Calculated properties

With PBEsol, we obtain for the manganese iron titanium oxide MnFeTi₃O₈ in Cm (remark: not the ground state; doubtful: the cell and its end members may not have kept one structure) a ΔE_mix vs. C2/m Fe₂Ti₃O₈ and C2/m Mn₂Ti₃O₈ of 17.44 meV per atom.